Compound	Symmetry	Case	Theory	Remark	Highest zone-center phonon [cm-1]
Sr2P2O7	C2/m	+3.38% shear strain between [001] and [010]	r²SCAN	without LO-TO splitting	1104
trigonal Li4Se3S	P3m1	+3.6% [0001]/[11-20] shear strain	MACE-MPA-0 (machine-learned potential)	without LO-TO splitting	328
rhombohedral Ga3Al5As4Bi4	R3m	-	r²SCAN	without LO-TO splitting	358
rhombohedral YZnAsS	R-3m	in the unit cell of YZnPS	PET-OMAD-S+D3(BJ) (machine-learned potential)	without LO-TO splitting	305
HgCd2STe2	Cm	-	r²SCAN	without LO-TO splitting	255
GaAlAsSb	R3m	+4.5% shear strain between [11-20] and [0001]	r²SCAN	without LO-TO splitting	364
cubic intermetallic LaCu5	F-43m	-	optB86b-vdW	without LO-TO splitting	265
hexagonal sodium barium arsenide (NaBaAs)	P-6m2	-	PET-OMAD-S (machine-learned potential)	without LO-TO splitting	235
tetragonal strontium gallium indium sulfide (SrGaInS4)	P4/nbm	-	r²SCAN	without LO-TO splitting	379
tetragonal intermetallic CaPdAl6	P4/mmm	-	r²SCAN	without LO-TO splitting	402
rhombohedral Hg2Zn5S4Se3	R3m	-	Stillinger-Weber (force field)	without LO-TO splitting	451
monoclinic Ca2N2S	C2/c	-0.8% uniaxial deformation along [010]	r²SCAN	doubtful: the differences between the cells may be largely numerical noise or rounding; without LO-TO splitting	1584